Calculated properties

ordered Mg0.25Zn0.25Hg0.5Se0.25Te0.75 (#39) was studied in r2SCAN meta-GGA, where its hole effective mass m_h* harmonically averaged over directions equals 0.409 mₑ and its total energy with respect to the Pmm2-ordered phase equals -8.618 meV atom⁻¹.
C3H9ClGe (P21/m) (at 4 GPa) was studied in optB88-vdW, where its hole effective mass m_h* harmonically averaged over directions equals 1.432 mₑ.